Simulation summary

Task: estimate the GGA-PBE result for Sr7Mg (P-6m2).
Answer: formation enthalpy 0.0 eV atom⁻¹

Task: estimate the PET-OMat-S (machine-learned potential) result for MgCdZn3Se5 (No. 44).
Answer: formation enthalpy -0.8 eV atom⁻¹

Q: What does GGA-PBEsol give for TaSiC2 (No. 160)?
A: The formation enthalpy is 0.1 eV atom⁻¹.

Q: What does vdW-DF-cx give for 1T-SnSe2 (P-3m1) (remark: doubtful: it includes the strain energy of another functional's geometry)?
A: The formation enthalpy is -0.4 eV atom⁻¹.
Measurements on it find a formation enthalpy of -124.7 kJ/mol (298 K).